Computed values

Calculations on an m-ZrO2 (001) slab in vacuum (P21/c, 6 cation layers) (p(2×1), clean surfaces, 1 Sn on Zr sites per 54 Å², dopants in the central layers) with LDA on r2SCAN+rVV10 geometries (remark: not checked against measurements) yield a solution energy (taking up rutile SnO2 and giving off monoclinic ZrO2) of 0.341 eV per Sn and a doping-induced change in vacuum-level offset (absolute value) of 0.19 eV.